Computed values

compound & symmetry & method & magnetic moment per atom [Bohr magnetons per atom] \\
\hline
I1 Mn1 Na1 O6 & No. 148 & r2SCAN & 0.00 \\